According to DFT (PBEsol), AlHg$_3$La [I4mm] has an elastic stiffness c33 of 106.4 GPa, an elastic stiffness c44 of 32.48 GPa, a Poisson's ratio (Voigt–Reuss–Hill average) of 0.344, a longitudinal wave velocity of the polycrystalline aggregate of 3.190 km s⁻¹, a polycrystalline transverse sound velocity of 1.555 km s⁻¹ and a Debye temperature (elastic) of 181.8 K.